Calculated properties

ZnCdSb2Te4Cl2 in C2/m
functional: PBEsol
electron effective mass: 0.17 mₑ

TiRe2S3Se3 in Cm
functional: HSE06+D3(BJ)
electron effective mass: 0.74 mₑ

Mg2GeO4 in Fd-3m
functional: r2SCAN
electron effective mass: 0.35 mₑ

Y2TaNbN4O2 in Pm
functional: WC
remark: doubtful
electron effective mass: 1.13 mₑ

In3GaSbAs3 in Pm
functional: HISS+SOC
electron effective mass: 0.05 mₑ

Be6Hg2MgZn3Te12 in Cm
functional: HSEsol
remark: doubtful
electron effective mass: 0.36 mₑ

Pb2SSe, sheet
functional: PBEsol
electron effective mass: 0.13 mₑ

CaMgZn2Se4 in Amm2
functional: WC
electron effective mass: 0.17 mₑ

Zn3Cd3SeSTe4 in Cm
functional: PBEsol
electron effective mass: 0.07 mₑ

InAl2As2Sb in I-4m2
functional: r2SCAN+D4+SOC
electron effective mass: 0.12 mₑ

K2Pd3Se4 in Fmmm
functional: r2SCAN
electron effective mass: 0.60 mₑ

AuGaS2 in R-3m
functional: r2SCAN+D3(BJ)
electron effective mass: 0.26 mₑ

Bi2Sb4Se3Te6 in Cm, sheet, 1 layer
functional: rVV10
electron effective mass: 0.10 mₑ

Cs2MgI4 in I4/mmm
functional: HSE03
electron effective mass: 0.43 mₑ

KInAs in P-1
functional: BEEF-vdW
electron effective mass: 0.17 mₑ

As2OSeS in C2/m
functional: LDA
electron effective mass: 0.35 mₑ